the reaction OH* → H* + O* on Si-terminated hexagonal MoSi2(10-11) by rev-vdW-DF2 -> r(O···H) of the scissile bond in the transition structure 1.44 Å, ν$_{imag}$ of the transition state (magnitude, slab frozen) 1388 cm⁻¹, Bader charge on the adsorbate in the transition state (net) -1.25 e, change in forward activation energy on including zero-point energy -0.20 eV
dissociation of adsorbed H$_2$O into adsorbed OH and H on Mo(111) by rev-vdW-DF2 -> r(O···H) of the scissile bond in the transition structure 1.32 Å, ν$_{imag}$ of the transition state (magnitude, slab frozen) 1384 cm⁻¹, Bader charge on the adsorbate in the transition state (net) -0.47 e, change in forward activation energy on including zero-point energy -0.18 eV